Calculated properties

compound & system & method & remark & result \\
\hline
the gas-phase reaction Ru(dmpd)2 + Si(OH)4 → Ru(OSi(OH)3)(dmpd) + Hdmpd & second reactant: a molecular model of a silanol, in a model with no Si-H; surface modeled: silica; Hdmpd: 2,4-dimethyl-1,3-pentadiene, dmpd: 2,4-dimethylpentadienyl & transition-state theory with Eckart tunneling on PBE0-D3(BJ)//ωB97X-D3(BJ) & not checked against measurements; part of the path wasn't followed, so the barrier may be higher & log10 of the high-pressure-limit rate constant (cm³ molecule⁻¹ s⁻¹) at 100 °C -23.6; log10 of the high-pressure-limit rate constant (cm³ molecule⁻¹ s⁻¹) at 200 °C -21.2; log10 of the high-pressure-limit rate constant (cm³ molecule⁻¹ s⁻¹) at 300 °C -20.2; log10 of the high-pressure-limit rate constant (cm³ molecule⁻¹ s⁻¹) at 400 °C -19.5 \\
NbCl$_4$ + CH$_3$Cl abstraction channel of the gas-phase NbCl$_5$ + CH$_3$ reaction & - & transition-state theory with Eckart tunneling on r2SCAN-D4//ωB97X-D3(BJ) & not checked against measurements & log10 of the high-pressure-limit rate constant (cm³ molecule⁻¹ s⁻¹) at 100 °C -13.5; log10 of the high-pressure-limit rate constant (cm³ molecule⁻¹ s⁻¹) at 200 °C -13.2; log10 of the high-pressure-limit rate constant (cm³ molecule⁻¹ s⁻¹) at 300 °C -13.0; log10 of the high-pressure-limit rate constant (cm³ molecule⁻¹ s⁻¹) at 400 °C -12.9 \\
the gas-phase reaction SiCl3(CH2CH2CH3) + Si(OCH3)(OSiH3)3 → SiCl2(OCH3)(CH2CH2CH3) + SiCl(OSiH3)3 & second reactant: a molecular model of a methoxy group; surface modeled: silica & transition-state theory with Eckart tunneling on ωB97M-V//ωB97X-D3(BJ) & not checked against measurements; part of the path wasn't followed, so the barrier may be higher & log10 of the high-pressure-limit rate constant (cm³ molecule⁻¹ s⁻¹) at 100 °C -31.8; log10 of the high-pressure-limit rate constant (cm³ molecule⁻¹ s⁻¹) at 200 °C -28.9; log10 of the high-pressure-limit rate constant (cm³ molecule⁻¹ s⁻¹) at 300 °C -27.0; log10 of the high-pressure-limit rate constant (cm³ molecule⁻¹ s⁻¹) at 400 °C -25.6 \\
gas-phase reaction Ru(EtCp)2 + Si(OH)(NH2)3 → Ru(OSi(NH2)3)(EtCp) + EtCpH & second reactant: a molecular model of a silanol on nitride; surface modeled: silicon nitride; EtCpH: 1-ethylcyclopentadiene & transition-state theory with Eckart tunneling on PW6B95-D3(BJ)//ωB97X-D3(BJ) & not checked against measurements; another of the model's groups binds in the highest saddle, which may lie too low; part of the path wasn't followed, so the barrier may be higher & log10 of the high-pressure-limit rate constant (cm³ molecule⁻¹ s⁻¹) at 100 °C -40.6; log10 of the high-pressure-limit rate constant (cm³ molecule⁻¹ s⁻¹) at 200 °C -35.5; log10 of the high-pressure-limit rate constant (cm³ molecule⁻¹ s⁻¹) at 300 °C -32.2; log10 of the high-pressure-limit rate constant (cm³ molecule⁻¹ s⁻¹) at 400 °C -29.8 \\
the gas-phase ligand exchange ZrCl4 + SiH2I2 → ZrCl3I + SiH2ClI & - & transition-state theory with Eckart tunneling on ωB97M-V//ωB97X-D3(BJ) & not checked against measurements & log10 of the high-pressure-limit rate constant (cm³ molecule⁻¹ s⁻¹) at 100 °C -26.3; log10 of the high-pressure-limit rate constant (cm³ molecule⁻¹ s⁻¹) at 200 °C -23.9; log10 of the high-pressure-limit rate constant (cm³ molecule⁻¹ s⁻¹) at 300 °C -22.3; log10 of the high-pressure-limit rate constant (cm³ molecule⁻¹ s⁻¹) at 400 °C -21.1 \\
the gas-phase ligand exchange SiH2I2 + AlH3 → SiH3I + AlH2I & - & transition-state theory with Eckart tunneling on PBE0-D3(BJ)//ωB97X-D3(BJ) & not checked against measurements; overstated, as the saddle lies below the reactants & log10 of the high-pressure-limit rate constant (cm³ molecule⁻¹ s⁻¹) at 100 °C -12.0; log10 of the high-pressure-limit rate constant (cm³ molecule⁻¹ s⁻¹) at 200 °C -12.3; log10 of the high-pressure-limit rate constant (cm³ molecule⁻¹ s⁻¹) at 300 °C -12.4; log10 of the high-pressure-limit rate constant (cm³ molecule⁻¹ s⁻¹) at 400 °C -12.5 \\
gas-phase formation of WO(C$_2$H$_5$)Cl$_3$ and Zn(C$_2$H$_5$)Cl from WOCl$_4$ and Zn(C$_2$H$_5$)$_2$ via ligand exchange & - & transition-state theory with Eckart tunneling on PW6B95-D3(BJ)//ωB97X-D3(BJ) (ωB97X-V for some structures) & not checked against measurements; overstated, as the saddle lies below the reactants; another path may be far faster & log10 of the high-pressure-limit rate constant (cm³ molecule⁻¹ s⁻¹) at 100 °C -12.2; log10 of the high-pressure-limit rate constant (cm³ molecule⁻¹ s⁻¹) at 200 °C -12.9; log10 of the high-pressure-limit rate constant (cm³ molecule⁻¹ s⁻¹) at 300 °C -13.3; log10 of the high-pressure-limit rate constant (cm³ molecule⁻¹ s⁻¹) at 400 °C -13.6 \\
the gas-phase protolysis MnCp2 + N2H4 → Mn(NH2NH)Cp + CpH & - & transition-state theory with Eckart tunneling on ωB97M-V//ωB97X-D3(BJ) & this method missed its lab check on rates; a ground state's spin is unsure & log10 of the high-pressure-limit rate constant (cm³ molecule⁻¹ s⁻¹) at 100 °C -24.6; log10 of the high-pressure-limit rate constant (cm³ molecule⁻¹ s⁻¹) at 200 °C -22.3; log10 of the high-pressure-limit rate constant (cm³ molecule⁻¹ s⁻¹) at 300 °C -20.8; log10 of the high-pressure-limit rate constant (cm³ molecule⁻¹ s⁻¹) at 400 °C -19.7 \\
protolytic elimination of HI from NbI$_5$ + N$_2$H$_4$ to form Nb(NH$_2$NH)I$_4$ in the gas phase & - & transition-state theory with Eckart tunneling on PW6B95-D3(BJ)//ωB97X-D3(BJ) & the same calculation in ωB97M-V missed its lab check on rates; overstated, as the saddle lies below the reactants & log10 of the high-pressure-limit rate constant (cm³ molecule⁻¹ s⁻¹) at 100 °C -10.1; log10 of the high-pressure-limit rate constant (cm³ molecule⁻¹ s⁻¹) at 200 °C -11.2; log10 of the high-pressure-limit rate constant (cm³ molecule⁻¹ s⁻¹) at 300 °C -12.0; log10 of the high-pressure-limit rate constant (cm³ molecule⁻¹ s⁻¹) at 400 °C -12.5 \\
the gas-phase silylation AlCl3 + Si2H6 → Al(SiH3)Cl2 + SiH3Cl & - & transition-state theory with Eckart tunneling on PW6B95-D3(BJ)//ωB97X-D3(BJ) & not checked against measurements; part of the path wasn't followed, so the barrier may be higher & log10 of the high-pressure-limit rate constant (cm³ molecule⁻¹ s⁻¹) at 100 °C -29.1; log10 of the high-pressure-limit rate constant (cm³ molecule⁻¹ s⁻¹) at 200 °C -25.9; log10 of the high-pressure-limit rate constant (cm³ molecule⁻¹ s⁻¹) at 300 °C -23.8; log10 of the high-pressure-limit rate constant (cm³ molecule⁻¹ s⁻¹) at 400 °C -22.4 \\
gas-phase reaction of W(CO)$_5$ with CH$_4$ giving the oxidative-addition product WH(CH$_3$)(CO)$_5$ & - & transition-state theory with Eckart tunneling on PBE0-D3(BJ)//ωB97X-D3(BJ) & the same calculation in ωB97M-V missed its lab check on rates; may be far slower at low pressure & log10 of the high-pressure-limit rate constant (cm³ molecule⁻¹ s⁻¹) at 100 °C -23.5; log10 of the high-pressure-limit rate constant (cm³ molecule⁻¹ s⁻¹) at 200 °C -21.1; log10 of the high-pressure-limit rate constant (cm³ molecule⁻¹ s⁻¹) at 300 °C -19.4; log10 of the high-pressure-limit rate constant (cm³ molecule⁻¹ s⁻¹) at 400 °C -18.3 \\
protolytic elimination of HI from SiH$_2$I$_2$ + HCl to form SiH$_2$ClI in the gas phase & - & transition-state theory with Eckart tunneling on CCSD(T)//ωB97X-D3(BJ) & the same calculation in ωB97M-V missed its lab check on rates; its basis overbinds saddles with such heavy atoms, so the barrier is probably too low & log10 of the high-pressure-limit rate constant (cm³ molecule⁻¹ s⁻¹) at 100 °C -34.1; log10 of the high-pressure-limit rate constant (cm³ molecule⁻¹ s⁻¹) at 200 °C -29.5; log10 of the high-pressure-limit rate constant (cm³ molecule⁻¹ s⁻¹) at 300 °C -26.6; log10 of the high-pressure-limit rate constant (cm³ molecule⁻¹ s⁻¹) at 400 °C -24.4 \\
gas-phase reaction Si(CH3)3(OCH3) + Si(NH2)(OSiH3)3 → Si(CH3)3(NH2) + Si(OCH3)(OSiH3)3 & second reactant: a molecular model of an amino group on oxide; surface modeled: silicon oxynitride & transition-state theory with Eckart tunneling on r2SCAN-D4//ωB97X-D3(BJ) & not checked against measurements & log10 of the high-pressure-limit rate constant (cm³ molecule⁻¹ s⁻¹) at 100 °C -30.8; log10 of the high-pressure-limit rate constant (cm³ molecule⁻¹ s⁻¹) at 200 °C -28.3; log10 of the high-pressure-limit rate constant (cm³ molecule⁻¹ s⁻¹) at 300 °C -26.6; log10 of the high-pressure-limit rate constant (cm³ molecule⁻¹ s⁻¹) at 400 °C -25.4 \\
gas-phase abstraction Ru(cymene)(tmm) + OH → Ru(cyclo[C(CH(CH2)(CH3))CHCHC(CH3)CHCH])(tmm) + H2O & cymene: p-cymene, tmm: trimethylenemethane & transition-state theory with Eckart tunneling on PW6B95-D3(BJ)//ωB97X-D3(BJ) & not checked against measurements & log10 of the high-pressure-limit rate constant (cm³ molecule⁻¹ s⁻¹) at 100 °C -12.1; log10 of the high-pressure-limit rate constant (cm³ molecule⁻¹ s⁻¹) at 200 °C -12.4; log10 of the high-pressure-limit rate constant (cm³ molecule⁻¹ s⁻¹) at 300 °C -12.6; log10 of the high-pressure-limit rate constant (cm³ molecule⁻¹ s⁻¹) at 400 °C -12.7 \\
the gas-phase addition MoO2I2 + N2H4 → MoO(NH2NH)(OH)I2 & - & transition-state theory with Eckart tunneling on PBE0-D3(BJ)//ωB97X-D3(BJ) & not checked against measurements; may be far slower at low pressure & log10 of the high-pressure-limit rate constant (cm³ molecule⁻¹ s⁻¹) at 100 °C -21.0; log10 of the high-pressure-limit rate constant (cm³ molecule⁻¹ s⁻¹) at 200 °C -19.9; log10 of the high-pressure-limit rate constant (cm³ molecule⁻¹ s⁻¹) at 300 °C -19.0; log10 of the high-pressure-limit rate constant (cm³ molecule⁻¹ s⁻¹) at 400 °C -18.4 \\
SiH$_2$Cl + SiH$_3$Cl abstraction channel of the gas-phase SiH$_2$Cl$_2$ + SiH$_3$ reaction & - & transition-state theory with Eckart tunneling on PBE0-D3(BJ)//ωB97X-D3(BJ) & - & log10 of the high-pressure-limit rate constant (cm³ molecule⁻¹ s⁻¹) at 100 °C -21.5; log10 of the high-pressure-limit rate constant (cm³ molecule⁻¹ s⁻¹) at 200 °C -19.7; log10 of the high-pressure-limit rate constant (cm³ molecule⁻¹ s⁻¹) at 300 °C -18.5; log10 of the high-pressure-limit rate constant (cm³ molecule⁻¹ s⁻¹) at 400 °C -17.7 \\
gas-phase reaction HfI4 + SiH3OH → Hf(OSiH3)I3 + HI & second reactant: a molecular model of a lone silanol, in its smallest model; surface modeled: silica & transition-state theory with Eckart tunneling on PBE0-D3(BJ)//ωB97X-D3(BJ) & not checked against measurements & log10 of the high-pressure-limit rate constant (cm³ molecule⁻¹ s⁻¹) at 100 °C -14.1; log10 of the high-pressure-limit rate constant (cm³ molecule⁻¹ s⁻¹) at 200 °C -14.1; log10 of the high-pressure-limit rate constant (cm³ molecule⁻¹ s⁻¹) at 300 °C -14.1; log10 of the high-pressure-limit rate constant (cm³ molecule⁻¹ s⁻¹) at 400 °C -14.0 \\
ligand-exchange channel of the gas-phase Co(CH$_2$CHCH$_2$)(CO)$_3$ + SiH$_3$N(CH$_3$)$_2$ reaction leading to Co(N(CH$_3$)$_2$)(CO)$_3$ + SiH$_3$CH$_2$CHCH$_2$ & - & transition-state theory with Eckart tunneling on ωB97M-V//ωB97X-D3(BJ) & not checked against measurements; needs a change of spin, so may be far slower & log₁₀ k$_∞$ at 100 °C (triplet PES, k$_∞$ in cm³ molec⁻¹ s⁻¹) -37.6; log₁₀ k$_∞$ at 200 °C (triplet PES, k$_∞$ in cm³ molec⁻¹ s⁻¹) -32.7; log₁₀ k$_∞$ at 300 °C (triplet PES, k$_∞$ in cm³ molec⁻¹ s⁻¹) -29.5; log₁₀ k$_∞$ at 400 °C (triplet PES, k$_∞$ in cm³ molec⁻¹ s⁻¹) -27.2 \\
silyl-transfer reaction TaF$_5$ + SiH$_4$ → Ta(SiH$_3$)F$_4$ + HF in the gas phase & - & transition-state theory with Eckart tunneling on r2SCAN-D4//ωB97X-D3(BJ) & not checked against measurements & log10 of the high-pressure-limit rate constant (cm³ molecule⁻¹ s⁻¹) at 100 °C -37.5; log10 of the high-pressure-limit rate constant (cm³ molecule⁻¹ s⁻¹) at 200 °C -32.1; log10 of the high-pressure-limit rate constant (cm³ molecule⁻¹ s⁻¹) at 300 °C -28.5; log10 of the high-pressure-limit rate constant (cm³ molecule⁻¹ s⁻¹) at 400 °C -26.0 \\
gas-phase reaction Ru(chd)(CO)2 + Si(OH)(CH3)(OSiH3)2 → RuH(OSi(CH3)(OSiH3)2)(chd)(CO)2 & second reactant: a molecular model of a silanol beside a methyl; surface modeled: a low-k organosilicate; chd: 1,3-cyclohexadiene & transition-state theory with Eckart tunneling on PW6B95-D3(BJ)//ωB97X-D3(BJ) & not checked against measurements; part of the path wasn't followed, so the barrier may be higher & log10 of the high-pressure-limit rate constant (cm³ molecule⁻¹ s⁻¹) at 100 °C -27.1; log10 of the high-pressure-limit rate constant (cm³ molecule⁻¹ s⁻¹) at 200 °C -25.1; log10 of the high-pressure-limit rate constant (cm³ molecule⁻¹ s⁻¹) at 300 °C -23.8; log10 of the high-pressure-limit rate constant (cm³ molecule⁻¹ s⁻¹) at 400 °C -22.8 \\
the gas-phase abstraction CuI + SiH3 → Cu + SiH3I & - & transition-state theory with Eckart tunneling on r2SCAN-D4//ωB97X-D3(BJ) & not checked against measurements; overstated, as the saddle lies below the reactants & log10 of the high-pressure-limit rate constant (cm³ molecule⁻¹ s⁻¹) at 100 °C -9.4; log10 of the high-pressure-limit rate constant (cm³ molecule⁻¹ s⁻¹) at 200 °C -9.4; log10 of the high-pressure-limit rate constant (cm³ molecule⁻¹ s⁻¹) at 300 °C -9.4; log10 of the high-pressure-limit rate constant (cm³ molecule⁻¹ s⁻¹) at 400 °C -9.5 \\
gas-phase formation of GeHCl$_3$ and SiHCl$_3$ from GeCl$_4$ and SiH$_2$Cl$_2$ via ligand exchange & - & transition-state theory with Eckart tunneling on CCSD(T)//ωB97X-D3(BJ) & not checked against measurements; its basis overbinds saddles with such heavy atoms, so the barrier is probably too low & log10 of the high-pressure-limit rate constant (cm³ molecule⁻¹ s⁻¹) at 100 °C -39.6; log10 of the high-pressure-limit rate constant (cm³ molecule⁻¹ s⁻¹) at 200 °C -34.4; log10 of the high-pressure-limit rate constant (cm³ molecule⁻¹ s⁻¹) at 300 °C -31.0; log10 of the high-pressure-limit rate constant (cm³ molecule⁻¹ s⁻¹) at 400 °C -28.6 \\
gas-phase reaction Si(CH3)3(OCH3) + Si(OH)3(Si(OH)3) → Si(CH3)3(Si(OH)3) + Si(OH)3(OCH3) & second reactant: a molecular model of an oxygen vacancy, which is an Si-Si bond; surface modeled: silica & transition-state theory with Eckart tunneling on r2SCAN-D4//ωB97X-D3(BJ) & not checked against measurements & log10 of the high-pressure-limit rate constant (cm³ molecule⁻¹ s⁻¹) at 100 °C -37.1; log10 of the high-pressure-limit rate constant (cm³ molecule⁻¹ s⁻¹) at 200 °C -33.0; log10 of the high-pressure-limit rate constant (cm³ molecule⁻¹ s⁻¹) at 300 °C -30.3; log10 of the high-pressure-limit rate constant (cm³ molecule⁻¹ s⁻¹) at 400 °C -28.4 \\
gas-phase reaction NH3 + Si(OH)(OSiH3)3 → H2O + Si(NH2)(OSiH3)3 & second reactant: a molecular model of a lone silanol; surface modeled: silica & transition-state theory with Eckart tunneling on PBE0-D3(BJ)//ωB97X-D3(BJ) & not checked against measurements & log10 of the high-pressure-limit rate constant (cm³ molecule⁻¹ s⁻¹) at 100 °C -33.3; log10 of the high-pressure-limit rate constant (cm³ molecule⁻¹ s⁻¹) at 200 °C -29.4; log10 of the high-pressure-limit rate constant (cm³ molecule⁻¹ s⁻¹) at 300 °C -26.9; log10 of the high-pressure-limit rate constant (cm³ molecule⁻¹ s⁻¹) at 400 °C -25.0 \\